Computed values

When MgReSbBi (I4/mmm) (at 3 GPa) is calculated with AM05, the DOS within ~0.2 eV of E_F is 0.784 states/eV per atom. We ran SevenNet-0 (machine-learned potential) on ZrSiC2 (P63mc) and found that its second-order elastic constant C44 is 41.33 GPa, its isotropic Poisson ratio (VRH) is 0.349, its isotropic aggregate V_P is 7.725 km/s, its speed of sound (shear waves, polycrystal) is 3.723 km/s and its Θ_D (elastic) is 524.7 K.